r²SCAN gives a Cd-on-Te antisite defect (Cd_Te) in cadmium telluride (charge 0, atom: Te with 4 Cd at 2.81 to 3.56 Å, 2.4 Å from the defect) a ground-state partial charge on tellurium from Bader analysis of -0.60 e and a defect-induced change in the Bader charge on tellurium of 0.00 e.
r2SCAN+rVV10 with HSE06 band edges predicts that a substitutional Li impurity at the Al site (Li_Al) in Al₂SbAs (P4̄m2, No. 115) (ordered alloy, chemical potentials referenced to the elemental phases) (remark: not checked against measurements) has a formation energy with the Fermi level at midgap of 1.01 eV and a thermodynamically stable charge state at E_F = E_VBM + E_g/2 of -1 e.
r2SCAN with a full core hole predicts that an O atom (of a hydroxyl; neighbours Ga at 1.95 Å (which has 4 O), Zn at 1.98 Å (4 O); H at 1.002 Å; 1.0 Å from the defect) at interstitial H (charge +1; as a hydroxyl; nearest metals Ga at 2.3 Å, Zn at 2.3 Å, Zn at 2.7 Å, Ga at 2.8 Å and In at 3.0 Å) in reduced-density amorphous InGaZnO₄ (ρ = 5.53 g cm⁻³) (remark: such values missed their lab check; a learned potential made the glass) has an O K-edge absorption onset shift relative to the same atom without the defect of 1.02 eV and a shift in the center of gravity of the O K-edge absorption relative to the same atom without the defect of 0.81 eV.
r2SCAN+rVV10 gives monoclinic HfO₂ (P21/c) alloyed with Si and Ce at 3.12% and 3.12% of the metal sites, respectively (unstressed, disorder represented by a single Hf₃₀SiCeO₆₄ quasirandom cell) (remark: not checked against measurements) a Hill average of the bulk modulus, K_H of 207 GPa and a Hill-averaged shear modulus of 91 GPa.
r²SCAN gives Re on C's site in Si2CN4 (Aea2) a shortest Re–N separation, defect charge -3 of 1.76 Å and a Re dopant offset from the lattice site at q = -3 of 1.16 Å.
r2SCAN+rVV10 predicts that the reaction Sb(CH3)3(g) → Sb(CH3)2* + CH3* (dissociative adsorption; Sb(CH3)2 goes to the Si rest atom and CH3 to the Si adatom) at an adatom and the nearest rest atom (bare Si and bare Si) on clean Si(111)-(2×2) adatom reconstruction (periodic surface cell, 1.54 nm²) (remark: this method missed its lab check on barriers; a spin crossing wasn't calculated; the path was followed in a higher electronic state) has a TS energy vs. separated reactants of -0.11 eV and a reverse activation energy of 2.49 eV.
r2SCAN ΔSCF on r2SCAN+rVV10 geometries predicts that an N atom (bonded to N, and to 3 W of the surface) of intact adsorbed N2O on adsorbate-free W(110) (adsorbed at a surface density of 0.88 × 10¹⁴ per cm²) (remark: its lab check passed, but had no case like this; at best metastable, as a reacted form is lower) has a binding energy of the N 1s photoemission line (zero at the Fermi level, calibrated using one measured line) of 397.82 eV.
r2SCAN+rVV10//rev-vdW-DF2 predicts that NbCl₅(ads) on NbSi₂(101̄2) (Si-term., 3.3 N(CH₃)₂/nm² preadsorbed) (cell cross-section 1.53 nm^2) (remark: the same calculation in rev-vdW-DF2 missed its lab check on clean surfaces; the layer rearranges into a higher form than its reference, and a lower one may exist; the search may have missed a lower arrangement of the layer) has an energy of adsorption (negative = exothermic) of -1.68 eV.
PBEsol on HSE06 geometries gives a substitutional Sn impurity at the La site (Sn_La) in hexagonal lanthanum oxide (P3̄m1, No. 164) (charge -2, spin 1/2, about C1 symmetry, nucleus: O with 4 La at 2.34 to 2.58 Å, 3.46 Å from the atom with the most spin) (remark: this charge is never the stable one) an isotropic hyperfine parameter a for ¹⁷O of -7.73 MHz, a ¹⁷O anisotropic hfi parameter (A∥ − a)/2 of -3.74 MHz, an eQV_zz/h at the ¹⁷O nucleus of -1.21 MHz and a Voronoi spin population of the atom of 0.053 electrons.
r2SCAN+rVV10 gives an F atom (bonded to S, and to Hf of the surface) of intact adsorbed SF4 on amorphous HfO₂ with 6.7 OH groups/nm² (adsorbed at a surface density of 0.84 × 10¹⁴ per cm²) (remark: one small patch, and a learned potential made the glass) an internuclear distance of the fluorine-sulfur bond of 1.85 Å, an adsorbate–surface F–Hf bond length of 2.34 Å and a perpendicular height above the outermost heavy atom of the adsorbate-free substrate of -1.5 Å.
LAK on r2SCAN geometries gives an O atom (bonded to 1 In and 2 Ga; 3.84 Å from the defect) at an O vacancy holding one H (charge +1; as H on metal; the missing O was bonded to 1 In and 2 Ga; nearest metals Ga at 1.8 Å, Ga at 1.9 Å, In at 2.1 Å, Ga at 3.0 Å and Ga at 3.3 Å) in amorphous In-Ga-O with In:Ga = 1:2 (remark: such values missed their lab check; a learned potential made the glass) an oxygen-17 quadrupolar coupling C_Q of 5.00 MHz.
transition-state theory with Eckart tunneling on r2SCAN-D4//ωB97X-D3(BJ) gives the gas-phase formation of Pt(CH₂CHCH₂)(CH₃CH₂O) and CH₃CHCH₂ from Pt(CH₂CHCH₂)₂ and CH₃CH₂OH by protonolysis (remark: the same calculation in ωB97M-V missed its lab check on rates) a decadic logarithm of the reaction rate constant in cm³ per molecule per second at 100 °C in the high-pressure limit of -20.1, a decadic logarithm of the reaction rate constant in cm³ per molecule per second at 200 °C in the high-pressure limit of -19.0, a decadic logarithm of the reaction rate constant in cm³ per molecule per second at 300 °C in the high-pressure limit of -18.3 and a decadic logarithm of the reaction rate constant in cm³ per molecule per second at 400 °C in the high-pressure limit of -17.7.
rev-vdW-DF2 gives the reaction SiH2Cl2* → SiH2Cl* + Cl* on Si-terminated tetragonal WSi2(112) precovered with 6.4 Br per nm² (1.24 nm² cell) (remark: the layer has a lower arrangement that the search missed; the surface itself rearranges) a r(Si···Cl) of the scissile bond in the transition structure of 2.62 Å, an abs(ν_imag) at the TS, rigid slab of 96 cm⁻¹, a net QTAIM charge on the adsorbate in the transition state of -0.34 e and a ZPE correction to E_a,fwd of -0.02 eV.
harmonic transition-state theory on optB88-vdW//rev-vdW-DF2 predicts that the reaction N2O* → NO* + N* on Ru(0001) precovered with 1.9 chd per nm² (1.59 nm² cell, chd: 1,3-cyclohexadiene) (remark: the same calculation in rev-vdW-DF2 missed its lab check on clean surfaces' barriers) has a 200 °C forward rate constant, log10(k/s⁻¹) of 11.4, a 300 °C forward rate constant, log10(k/s⁻¹) of 11.7, a 400 °C forward rate constant, log10(k/s⁻¹) of 11.9, a log10(k_rev/s⁻¹) at 300 °C, per site at unit coverages of -5.6 and a decadic logarithm of the reactive sticking coefficient at 300 °C in the absence of blocking by the layer of 0.0.
HSE06 ΔSCF on r2SCAN geometries predicts that F on O's site next to a vacancy of Al in rhombohedral LaAlO3 (R-3c) (charge -2, atom: Al with 5 O at 1.83 to 1.90 Å and 1 F at 1.87 Å, 1.9 Å from the defect) (remark: such values missed their lab check, which had only other elements) has an Al 2p core-level shift (CLS) referenced to the ideal bulk crystal of 0.12 eV.
RPBE//r2SCAN+rVV10 predicts that the reaction Ga(CH3)3(g) → Ga(CH3)2* + CH3* (dissociative adsorption; Ga(CH3)2 goes to the As atom and CH3 to the Ga atom) at two bonded surface atoms (bare Ga and bare As) on (111)A-oriented GaAs with a clean 2×2 surface (periodic surface cell, 1.66 nm²) (remark: r2SCAN+rVV10 missed its lab check on barriers) has an activation energy with respect to the adsorbed reactant of 0.29 eV, a TS energy vs. separated reactants of 0.57 eV, a reverse activation energy of 0.55 eV and a maximum uphill energy along the reaction pathway, from any state to any later one of 0.57 eV.
r2SCAN on HSE06 geometries gives the Ca–Zr complex (Ca_Al–Zr_Al) in α-alumina (R3̄c, No. 167) (q = +1, S = 1/2, approximately C1 symmetry) a total spin-up minus spin-down population of the Al atoms of -0.02 electrons, a total spin-up minus spin-down population of the Ca atoms of 0.02 electrons, a total spin-up minus spin-down population of the O atoms of 1.00 electrons and a total spin-up minus spin-down population of the Zr atoms of 0.00 electrons.
LAK ΔSCF on r2SCAN geometries gives a Ga atom (neighbours O at 1.89, 1.93, 2.02 and 2.05 Å; H at 1.56 Å; nearest metal Ga at 3.01 Å; 1.56 Å from the defect) at interstitial H (charge -1; as H on metal; nearest metals Ga at 1.6 Å, Zn at 2.7 Å, Ga at 3.1 Å, Ga at 3.2 Å and Zn at 3.3 Å) in amorphous multicomponent oxide with In, Ga and Zn cations in a mole ratio of 1:4:1 (remark: not checked against measurements; a learned potential made the glass; usually not the lowest form at this charge; without the cell's charged background, about 0.2 eV higher per unit of positive charge) a Ga 2p XPS binding energy shift vs. the mean over Ga atoms in the defect-free film of -0.72 eV.
PBEsol on r2SCAN geometries predicts that Pt diffusing by the vacancy mechanism in cobalt disilicide (Fm3̄m, No. 225) (initial configuration Pt on Si site plus V(Si), ground-state pair has Pt shifted to the Co site) (remark: not checked against measurements; a structure wasn't relaxed in its final electronic state; the host rearranges differently round the pair and the lone vacancy) has a solute–vacancy binding energy (positive = attractive) of 0.94 eV.
r²SCAN gives an O atom (bonded to 1 Ga and 3 Zn at 1.87 to 2.21 Å) in amorphous Ga-Zn oxide (Ga:Zn = 1:1) (defect-free, quenched sample 5) (remark: such values missed their lab check; a learned potential made the glass) an oxygen-17 quadrupolar coupling C_Q of -3.17 MHz and a η_Q of 0.53.
r2SCAN+rVV10 gives one H2O molecule in amorphous phase of Nb₂O₅ (transition-state structure in one cell's limiting constriction, whose centre lies 1.68 Å from the nearest atom of the undistorted network, shortest contact 1.69 Å from guest H to host O) (remark: a learned potential made the glass; bonds of the glass change; for the intact gas, which may also react with the glass; what the saddle joins is unconfirmed; the barrier is only a lower bound for its path; one of the path's saddles is unconfirmed, so the barrier may be too low; a lower path may be missing) an ω_harm of the guest (7th highest mode, fixed host) of 320 cm⁻¹ and an ω_harm of the guest (8th highest mode, fixed host) of 290 cm⁻¹.
rev-vdW-DF2//r2SCAN+rVV10 predicts that the etch step (*O)SiF3 + HF(g) + MeOH(g) → *OH + CH3OH(g) + SiF4(g) (HF breaking the last Si-O back bond, with MeOH as the proton's relay; once the site has reacted with 2 HF) on (101) surface of α-cristobalite SiO₂ with a single-silanol density of 4.9 nm⁻² (supercell cross-section 1.63 nm²) (remark: r2SCAN+rVV10 missed its lab check on barriers; the saddle may be that of another motion) has a reaction barrier measured from the adsorbed initial state of 0.62 eV, an E_TS (relative to separated reactants) of -0.63 eV, an energy barrier for the back reaction from the adsorbed product complex of 0.56 eV and a largest forward energy span between any two states of the reaction profile, including desorption of 1.14 eV.
r²SCAN gives a Zn atom (bonded to 4 O; 2.95 Å from the defect) at interstitial H (charge -1; as a hydroxyl; nearest metals Ga at 2.4 Å, In at 2.8 Å, Zn at 2.9 Å, Zn at 3.0 Å and Ga at 3.6 Å) in amorphous multicomponent oxide with In, Ga and Zn cations in a mole ratio of 3:2:1 (remark: such values missed their lab check; a learned potential made the glass; it may ionize in a larger cell; metals trap two of the electrons, and in HSE06 such forms are almost never as stable as charge +1; includes a lasting rearrangement of the glass) a ⁶⁷Zn quadrupole coupling constant (C_Q) of 25.9 MHz and a η_Q of 0.63.
r²SCAN gives a free-standing 1.13 nm thick (11-20) film of MoP (P-6m2) (7 atomic layers, with 5.6 N atoms/nm² adsorbed in an ordered layer on the top face) (remark: this method missed its lab check on elements' work functions; magnetic here, unlike the bulk, perhaps spuriously) an electron work function W, mean of the top and bottom sides of 4.83 eV.
LAK with a full core hole on r2SCAN geometries gives an O atom (neighbours Ga at 1.88 Å (which has 4 O), Zn at 1.99 Å (4 O), Zn at 2.08 Å (5 O), Zn at 2.20 Å (4 O); 2.79 Å from the defect) at an O vacancy (charge 0; the missing O was bonded to 2 In and 2 Zn; nearest metals Zn at 1.4 Å, In at 1.8 Å, Zn at 2.3 Å, In at 3.1 Å and Zn at 3.2 Å) in amorphous multicomponent oxide with In, Ga and Zn cations in a mole ratio of 1:3:2 (remark: such values missed their lab check; a learned potential made the glass) an O K-edge absorption onset shift relative to the same atom without the defect of 0.19 eV and a shift in the center of gravity of the O K-edge absorption relative to the same atom without the defect of 0.08 eV.
PW6B95-D3(BJ) on a saddle from the learned potential OrbMol-v2 predicts that the gas-phase reaction Hf(CH3)2Cp2 + Si(OH)(OSiH3)3 → Hf(CH3)2Cp(OH) + Si(OSiH3)3(cyclo[CHCHCHCHCH]) (second reactant: a molecular model of a lone silanol; surface modeled: silica) (remark: not checked against measurements; DFT didn't confirm this saddle) has a relative electronic energy ΔE of the singlet TS (separated reactants as zero) of 128.0 kJ mol⁻¹.
r2SCAN+rVV10//rev-vdW-DF2 predicts that hydrogen loss from adsorbed CH₃CHCH₂N(CH₃)CH₃ (CH₃CHCH₂N(CH₃)CH₃* → CH₃CHCHN(CH₃)CH₃* + H*) on the Ni/Si-terminated NiSi(010) slab with bulk axes b < a < c (remark: the same calculation in rev-vdW-DF2 missed its lab check; a much lower path may exist) has a transition-state energy relative to the adsorbed reactant of 1.37 eV.
HSE06 gives polar orthorhombic (Pca21) HfO₂ with Mg on 3.12% of the cation sites and Mo on 3.12% of the cation sites (unstressed, disorder represented by a single Hf₃₀MgMoO₆₄ quasirandom cell) (remark: not checked against measurements) a unit-cell parameter a of 5.248 Å, a b lattice parameter of 5.026 Å and a c lattice parameter of 5.058 Å.
ωB97M-V//ωB97X-D3(BJ) predicts that the gas-phase formation of Ti(CH₃O)₄ and HCl from Ti(CH₃O)₃Cl and CH₃OH by protonolysis has an Eckart-barrier tunneling enhancement factor at the highest saddle point at 100 °C of 1, an Eckart-barrier tunneling enhancement factor at the highest saddle point at 200 °C of 1, an Eckart-barrier tunneling enhancement factor at the highest saddle point at 300 °C of 1 and an Eckart-barrier tunneling enhancement factor at the highest saddle point at 400 °C of 1.
RPBE gives the P–Re complex (P_Se–Re_W) in 2H-tungsten diselenide (2H, expt. lattice constants, q = 0, Cs defect symmetry) a bond length r(P–Re) in the defect centre of 2.437 Å.
r²SCAN gives an O atom (bonded to 2 Ga and 2 Zn; 3.70 Å from the defect) at interstitial H (charge +1; as a hydroxyl; nearest metals Ga at 2.3 Å, Zn at 2.4 Å, Ga at 2.5 Å, Ga at 2.5 Å and Zn at 2.6 Å) in amorphous Ga-Zn oxide (Ga:Zn = 2:1) (remark: not checked against measurements; a learned potential made the glass; without the cell's charged background, about 0.2 eV higher per unit of positive charge; with the core hole its sign may differ) an initial-state ΔBE(O 1s) vs. the O mean in the defect-free film of 1.24 eV and an O 1s binding energy shift without final-state effects, relative to the same atom in the absence of the defect of 0.22 eV.
TASK on r2SCAN geometries gives F-43m InAs containing 5.6×10²⁰ cm⁻³ of Mn_In defects (3.12% of In sites) (periodic doping, neutral charge state, lattice vectors held at pristine r2SCAN+rVV10 values, SOC off) (remark: not checked against measurements) a distance of E_F below the VB edge of 0.143 eV and a depth of the Fermi level below the CBM of 0.860 eV.